Calculated properties

HISS gives Si on Hf's site next to a vacancy of O in monoclinic HfO2 (P21/c) (on the O site with 3 Hf neighbours at a mean 2.08 Å, net spin 0 μB at charge -2 and 1 μB at charge -3, in a metastable form at charge -2) (remark: it has rearranged away from the named sites; one charge is never the lowest (negative U); the host also self-traps holes; such values missed their lab check) an emission FWHM at 0 K for hole capture in charge state -3 of 0.43 eV.